AuMoNb₂ [P4/mmm]
functional: HSE06
density of states within about 0.2 eV of the Fermi level: 0.738 states/eV per atom
mean Fermi velocity: 4.175 10⁵ m/s